* hydrolytic cleavage of the silicon–oxygen bond of the SiO2 model compound Si(OH)F2-OSiH3 by H3O⁺ in aqueous acid, associative attack at 1 molar etchant, with 4 more water molecules included explicitly: ωB97M-V/SMD//B3LYP-D4 (remark: this method missed its lab check; the change with temperature is unreliable; probably too high, as the hydronium must stay beside the bond) Gibbs energy barrier at 80 °C (largest rise from the reactants or any minimum reached first) 72.6 kJ/mol, log10 of the Eyring rate per bond in s⁻¹ (80 °C, 1 mol/L of etchant) 2.1, Gibbs energy barrier at 160 °C (largest rise from the reactants or any minimum reached first) 88.6 kJ/mol, log10 of the Eyring rate per bond in s⁻¹ (160 °C, 1 mol/L of etchant) 2.3